{"compound": "transition state for the gas-phase silylation reaction VCl4 + SiH2Cl2 → V(SiHCl2)Cl3 + HCl", "system": "doublet pathway", "method": "ωB97X-D3(BJ)", "remark": "spin-contaminated", "r(V–Cl) for the bond being broken [Å]": 2.43, "Mayer bond order of the breaking V–Cl bond": 0.61, "r(H–Si) for the bond being broken [Å]": 1.94, "Mayer bond order of the breaking H–Si bond": 0.19, "V-Si distance (forming bond) [Å]": 2.79, "Mayer bond order of the developing vanadium–silicon bond": 0.42}